{"compound": "gaseous BeH2", "system": "name: beryllium dihydride", "method": "binary-encounter-Bethe (BEB) theory on G0W0 levels//ωB97X-D3(BJ)", "remark": "not checked against measurements", "energy of the electron-impact ionisation cross-section maximum [eV]": 56}